Calculated properties

Within r²SCAN, In4SbTe3S (Cm) is found to have a mean distance from the In site to its 6 nearest neighbours of 3.007 Å.

InAl2BN4 (P2/m) was studied in HSE06, where its mean distance from the In site to its 6 nearest neighbours equals 2.225 Å.